First-principles data

compound & system & theory & remark & C_Q(¹⁷O) [MHz] \\
\hline
amorphous InGaZnO4 of low density (5.53 g/cm³) & O atom (bonded to 4 In at 2.05 to 2.25 Å), defect-free, quenched sample 5 & LAK on r²SCAN geometries & such values missed their lab check; a learned potential made the glass & -1.37 \\